| crystal | symmetry | system | functional | remark | result |
|---|---|---|---|---|---|
| Ba2PtSi | Amm2, No. 38 | silicon-site zinc, 1/8 substitution | PBEsol | - | N(E) within ~0.4 eV of EF 0.688 states/eV per atom |
| TaSeTe | P3m1, No. 156 | - | r2SCAN+D3(BJ) | - | lattice parameter along the a axis 3.583 Å; cell length c 6.615 Å; ρ 8.752 g cm⁻³; ⟨dNN⟩ 2.659 Å; average layer spacing d_avg 6.615 Å |
| Y6As5S | C2/m, No. 12 | yttrium-site gadolinium (site 2 of 2), 1/18 substitution | r²SCAN | - | substitutional energy 0.17 eV |
| CrZn4 | I4/m | (110) surface, 8.4 Å film | PBEsol+DMFT | - | long-time d-shell moment in the paramagnet (maximum over sites) 3.617 μB; max. d-shell μ_inst 3.789 μB |
| Ca4MgSe5 | R-3m, No. 166 | neutral selenium-site vacancy (site 2 of 3), 40 atoms/cell | HSE06 | - | average displacement of first-nearest-neighbor atoms away from the defect site -0.037 Å; maximum displacement of a host atom from its unrelaxed position 0.038 Å |
| ScCo4Au | F-43m, No. 216 | - | r²SCAN | - | N(E) within ~0.4 eV of EF 0.974 states/eV per atom; spin polarization near the Fermi level -64.80 %; max. atomic spin moment ms 1.791 μB |
| VTaO4 | I41md | Zr substituting for Ta, 1 in 6 | r²SCAN | - | total magnetic moment per cell 11 μB; max. atomic spin moment ms 1.634 μB |
| Ti6MoCu | I4/mmm | (100) surface, 10.7 Å film | r2SCAN+SOC | - | WF 4.11 eV |
| (010)-oriented Ge5Si surface | P21/m, No. 11 | 8.0-Å-thick slab passivated with hydrogen | SCAN | - | IP 4.63 eV |
| MgRu2Ge2 | P4/mbm, No. 127 | ruthenium-site iron, 1/12 substitution | r²SCAN | - | lattice parameter along the a axis 7.105 Å; cell length c 2.916 Å; avg. dopant–NN distance (6 neighbors) 2.470 Å; per-atom volume change ΔV/V0 -0.894 % |
| MgLaCuGa2 | I-4m2 | (100) surface, 4.3 Å film | PBEsol | - | E_surf 1.13 J/m² |
| AgCu2 | I4/mmm | (110) surface, 5.7 Å film | vdW-DF-C09 | - | WF 4.61 eV |
| Ca6S5 | C2/m | neutral S vacancy (site 2 of 3), 33-atom cell, S-rich | PBEsol+D3(BJ) | doubtful: it includes the strain energy of another functional's geometry | energy of formation 5.57 eV |
| RbBaBr3 | Pmmn, No. 59 | rubidium-site cesium, 1/6 substitution | PBEsol | - | theoretical max. energy gap near EF 4.142 eV; theoretical energy gap between occupied and unoccupied states 4.142 eV |
| (0001)-oriented IrPt3Sb8 surface | R-3, No. 148 | film thickness 7.5 Å | HSE06 | - | N(E) within ~0.2 eV of EF 0.451 states/eV per atom |
| Sc4Ru3Si | P4/mmm | (110) surface, 11.4 Å film | optB88-vdW | - | WF 4.40 eV |